First-principles data

| Compound | Symmetry | Theory | Remark | E$_{mix}$ (ref. In$_{2}$Ga$_{2}$N$_{3}$As and In$_{2}$Al$_{2}$N$_{3}$As, both Cm) [meV atom⁻¹] |
|---|---|---|---|---|
| In$_{2}$AlGaN$_{3}$As | Cm, no. 8 | DFT-r2SCAN | doubtful: the cell and its end members may not have kept one structure | 1.347 |